| compound | symmetry | functional | result |
|---|---|---|---|
| orthorhombic CuSe | Cmcm | DFT-r2SCAN | imaginary part of the interband dielectric function at 0.5 eV 20; imaginary part of the interband dielectric function at 0.75 eV 8.5; imaginary part of the interband dielectric function at 1 eV 5.2; imaginary part of the interband dielectric function at 1.25 eV 5.2; imaginary part of the interband dielectric function at 1.5 eV 3.6; imaginary part of the interband dielectric function at 2 eV 8.4 |
| rhombohedral CaMgAg₄Al₂ | R3̄m | DFT-r2SCAN | Drude plasma frequency 6.48 eV; √⟨v_F²⟩ 9.67 ×10⁵ m/s; resistivity–mean free path product (ρλ) 11.9 ×10⁻¹⁶ Ω m²; ω_p,min 5.60 eV; plasma frequency along the direction where it is highest 6.87 eV; figure of merit ρλ along the optimal transport axis 10.6 ×10⁻¹⁶ Ω m² |